Calculated properties

compound & case & theory & remark & principal ²⁹Si hyperfine value (smallest in size) [MHz] & principal ²⁹Si hyperfine value (middle in size) [MHz] & principal ²⁹Si hyperfine value (largest in size) [MHz] \\
\hline
diamond cubic silicon & interstitial Ta atom, charge 0, spin 1/2, about C3v symmetry, nucleus: Si with 4 Si at 2.35 to 2.48 Å and 1 Ta at 2.73 Å, 2.73 Å from the atom with the most spin, mean of 3 alike & HSE06 & sensitive to the k-mesh; the isotropic part lacks core polarization & 1.28 & 1.77 & -26.7 \\